Calculated properties

Compound	Symmetry	Method	Energy of mixing from GaAlN2 and InAlN2 in the Cm structure [meV/atom]
In3GaAl4N8	P1	SevenNet-l3i5+D3(BJ) (machine-learned potential)	12.47